Simulation summary

According to r2SCAN with spin-orbit coupling, Mg3HgTe4 in P-43m has a valley splitting at the valence band maximum (r2SCAN) of 0.000 meV. At the r2SCAN with spin-orbit coupling level, ZnTe in F-43m, cubic shows a valley splitting at the valence band maximum (r2SCAN) of 0.000 meV.